DFT results

- HgCu<sub>2</sub>S<sub>2</sub>Te [P3m1, No. 156]: r²SCAN density of states within about 0.4 eV of the Fermi level 0.626 states/eV per atom
- YAgAuIn [I-4m2, No. 119]: r²SCAN density of states within about 0.4 eV of the Fermi level 0.353 states/eV per atom, highest zone-centre vibration of the computed cell 170.7 cm⁻¹, energy of mixing from YAg2In and YAu2In in the Fm-3m structure -13.00 meV/atom
- Y6InAgZn4 [I4/mmm]: DFT-LDA density of states within about 0.4 eV of the Fermi level 0.891 states/eV per atom
- V<sub>3</sub>Ta<sub>2</sub>WC<sub>6</sub> [P4mm, No. 99]: AM05 density of states within about 0.4 eV of the Fermi level 0.478 states/eV per atom
- Ba<sub>3</sub>CaIr<sub>2</sub>Ag<sub>2</sub>N<sub>2</sub> [Fmmm, No. 69]: r²SCAN density of states within about 0.4 eV of the Fermi level 0.372 states/eV per atom, highest zone-centre vibration of the computed cell 846.6 cm⁻¹, energy of mixing from Ba2IrAgN and Ca2IrAgN in the P4/mmm structure 44.82 meV/atom
- Ga<sub>5</sub>AlN<sub>4</sub>Sb<sub>2</sub> [P3m1, No. 156]: r²SCAN (remark: doubtful) density of states within about 0.4 eV of the Fermi level 0.207 states/eV per atom
- V4MoW3 [Fmmm]: optB86b-vdW density of states within about 0.4 eV of the Fermi level 0.940 states/eV per atom
- Nb<sub>2</sub>CSeTe [Cm, No. 8]: rVV10 density of states within about 0.4 eV of the Fermi level 0.299 states/eV per atom, highest zone-centre vibration of the computed cell 559.7 cm⁻¹
- SrMo<sub>2</sub>Ge<sub>2</sub>C [P4/mmm, No. 123]: rev-vdW-DF2 density of states within about 0.4 eV of the Fermi level 0.490 states/eV per atom
- ScTiP [P4/nmm, No. 129]: HSE density of states within about 0.4 eV of the Fermi level 0.569 states/eV per atom
- Ti<sub>2</sub>W<sub>2</sub>Co<sub>2</sub>CuPt [Fmmm, No. 69]: r2SCAN+rVV10 density of states within about 0.4 eV of the Fermi level 0.866 states/eV per atom
- ScCo3Al4 [Im-3m]: DFT-LDA density of states within about 0.4 eV of the Fermi level 0.899 states/eV per atom, largest spin moment on one atom 0.000 μB